Formula; Case; Theory; Remark; Result
Si0.4N0.35H0.25 glass (mass density 2.355 g cm⁻³); -; r2SCAN+rVV10; a learned potential made the glass; pressure -1.3 GPa
amorphous H32N31Si30B7 at 2.419 g/cm³; -; r2SCAN+rVV10; a learned potential made the glass; "isochoric specific heat capacity from harmonic phonons at 500 K 1.21 J/(g K); isochoric specific heat capacity from harmonic phonons at 600 K 1.32 J/(g K)"
C0.74H0.26 glass (mass density 1.792 g cm⁻³); -; r2SCAN+rVV10; a learned potential made the glass; "isochoric specific heat capacity from harmonic phonons at 100 K 0.202 J/(g K); isochoric specific heat capacity from harmonic phonons at 150 K 0.369 J/(g K); isochoric specific heat capacity from harmonic phonons at 200 K 0.549 J/(g K); isochoric specific heat capacity from harmonic phonons at 250 K 0.733 J/(g K); isochoric specific heat capacity from harmonic phonons at 300 K 0.914 J/(g K); isochoric specific heat capacity from harmonic phonons at 400 K 1.24 J/(g K)"
Ge43Sb25Se32 glass; -; r2SCAN+rVV10; "a learned potential made the glass; this method failed its lab check; its conductivities tend to be low"; "κAF(300 K) 0.189 W/(m·K); thermal diffusivity a (T = 300 K) 0.131 mm²/s"
Al0.5N0.5 glass; Si_Al center; HSE06; "this method failed its lab check in oxides; a learned potential made the glass; the carrier often lies away from the defect"; standard deviation of the thermodynamic transition level ε(+1/0) with respect to the VBM, over sites 0.25 eV
Y0.4O0.6 glass; electrons trapped by the film itself, mean over sites; HSE06; "this method missed its lab check; a learned potential made the glass; often inside a band"; "vertical (Franck–Condon) -1 → -2 transition level above the VBM 5.74 eV; -1 → -2 charge transition level below the conduction band bottom, atoms fixed in the relaxed structure of charge state -1 -0.57 eV"
La0.2Al0.2O0.6 glass; N_i center; HSE06; "this method failed its lab check; a learned potential made the glass"; standard deviation of the thermodynamic transition level ε(0/-3) with respect to the VBM, over sites 0.21 eV
amorphous Sb34In14S52; -; r2SCAN with HSE06's shift; a learned potential made the glass; index of refraction at 1550 nm 3.565
Si0.69Sr0.18Y0.13OxNy glass (N/(N+O) = 0.05); -; a learned potential; -; "mass density (ρ) 3.129 g/cc; atomic number density 69.124 atoms/nm³; average cation coordination 4.832"
Hf0.95Si0.05O2 glass; -; r2SCAN+rVV10; a learned potential made the glass; "isochoric specific heat capacity from harmonic phonons at 100 K 0.118 J/(g K); isochoric specific heat capacity from harmonic phonons at 150 K 0.174 J/(g K); isochoric specific heat capacity from harmonic phonons at 200 K 0.218 J/(g K); isochoric specific heat capacity from harmonic phonons at 250 K 0.252 J/(g K); isochoric specific heat capacity from harmonic phonons at 300 K 0.277 J/(g K); isochoric specific heat capacity from harmonic phonons at 400 K 0.309 J/(g K)"
Zn0.49Ga0.25Zr0.2In0.06O1.355 glass; -; r2SCAN+rVV10; "a learned potential made the glass; this method failed its lab check; its conductivities tend to be low"; "κAF(300 K) 0.838 W/(m·K); thermal diffusivity a (T = 300 K) 0.325 mm²/s"
Hf0.95La0.05O1.975 glass; -; r2SCAN+rVV10; a learned potential made the glass; "mean Born charge of Hf 4.97 e; mean Born charge of La 4.37 e; mean Born charge of O -2.51 e"
amorphous B37Al29Si25Ti9 oxide; -; r2SCAN; a learned potential made the glass; static dielectric constant ε0 5.265
Sn0.77Mg0.16Zn0.07O1.77 glass; -; r2SCAN; a learned potential made the glass; static dielectric constant ε0 14.624
glassy Mg53Mo26Ni21; -; r2SCAN; a learned potential made the glass; "mass density (ρ) 4.794 g/cc; average atomic coordination 12.243; mean bond length ⟨d⟩ 2.892 Å; ΔEf 0.154 eV atom⁻¹"
Si0.79B0.1N0.11 glass (mass density 2.330 g cm⁻³); -; r2SCAN+rVV10; a learned potential made the glass; "isochoric specific heat capacity from harmonic phonons at 500 K 0.891 J/(g K); isochoric specific heat capacity from harmonic phonons at 600 K 0.922 J/(g K)"
melt-quenched amorphous SiMgYOx (Si:Mg:Y = 73:15:12); -; r2SCAN+rVV10; "a learned potential made the glass; this method failed its lab check; its conductivities tend to be low"; "κAF(300 K) 0.866 W/(m·K); thermal diffusivity a (T = 300 K) 0.448 mm²/s"
glassy B13Fe68P19; -; r2SCAN; a learned potential made the glass; mass density (ρ) 6.88 g/cc
amorphous Si62Zr23B15 oxide; -; r2SCAN+rVV10; a learned potential made the glass; "mass density (ρ) 2.846 g/cc; Young's modulus E 65.223 GPa; average cation CN 4.221; mean bond length ⟨d⟩ 1.725 Å; ΔEf -3.037 eV atom⁻¹"
amorphous Ga51Si29W20 oxide; -; r2SCAN+rVV10; a learned potential made the glass; "mean Born charge of Ga 2.95 e; mean Born charge of O -1.74 e; mean Born charge of Si 3.33 e; mean Born charge of W 4.54 e"
Si0.5Ba0.33Ti0.17O1.67 glass; -; r2SCAN+rVV10; a learned potential made the glass; "isochoric specific heat capacity from harmonic phonons at 500 K 0.594 J/(g K); isochoric specific heat capacity from harmonic phonons at 600 K 0.623 J/(g K)"
amorphous Sn8Te85S7; -; r2SCAN+rVV10; a learned potential made the glass; "isochoric specific heat capacity from harmonic phonons at 500 K 0.206 J/(g K); isochoric specific heat capacity from harmonic phonons at 600 K 0.206 J/(g K)"
amorphous In73Ga27 oxide; -; r2SCAN+rVV10; "a learned potential made the glass; this method failed its lab check; its conductivities tend to be low"; "κAF(300 K) 0.762 W/(m·K); thermal diffusivity a (T = 300 K) 0.308 mm²/s"
C53H6O10Si31 glass (mass density 2.655 g cm⁻³); -; r2SCAN+rVV10; a learned potential made the glass; "isochoric specific heat capacity from harmonic phonons at 500 K 1.08 J/(g K); isochoric specific heat capacity from harmonic phonons at 600 K 1.17 J/(g K)"